Calculated properties

V_{Sr}⁰ in Sr2AuCu3Sn4 in #115 (calculated in a cell of 30 atoms) was studied in r²SCAN, where its average outward displacement of the defect's nearest neighbors equals -0.017 Å and its maximum change in position of a host atom equals 0.200 Å.
a (0 1 0)-oriented orthorhombic CoSe2 surface in #58 (17.2 Å thin film) was studied in HSE06, where its DOS within ~0.2 eV of EF equals 0.363 states/eV per atom.
Within SG4, Lu_{Y} in Mg3Y2Cu in #166 (1 in every 8 substituted) is found to have a substitution energy E_sub of 0.12 eV.
a (1 0 0)-oriented K2NaScF6 surface in #87 (11.9 Å thin film) was studied in HSE06, where its ionisation energy equals 8.18 eV.
H_{i}⁰ in Au2CuSnTe4 in #121 (calculated in a cell of 32 atoms) was studied in r²SCAN, where its DOS within ~0.4 eV of EF equals 0.321 states/eV per atom.
WTlO4 in #65 was studied in LAK, where its DOS within ~0.4 eV of EF equals 0.278 states/eV per atom.
V_{Ga}⁰ in rhombohedral LaGaO3 (calculated in a cell of 30 atoms) was studied in r²SCAN, where its net μ_spin per cell equals 3 μB and its highest spin moment of any atom equals 0.395 μB.
Within r²SCAN, V_{Sn}⁰ in Zr4NiSn in #124 (supercell size: 24 atoms, reference: pure elements) is found to have an E_form of 2.08 eV.